DFT results

formula; symmetry; system; functional; result
Ga₄As₃P; P4̄3m, cubic; -; PBEsol; "transverse speed of sound in a polycrystal 3.007 km/s; elastic Debye temperature 354.5 K"
Rh; -; (001) film, about 12 Å thick, with Pd for the outermost Rh; PBE; work function 5.0 eV
Li₃Al₂GaO₆; C2/m, monoclinic; -; PBEsol; bulk modulus 144 GPa
B20 AlPt; P2₁3, cubic; Al_Pt⁰ defect, 32-atom cell, Pt-rich growth conditions; r²SCAN; formation energy 4.3 eV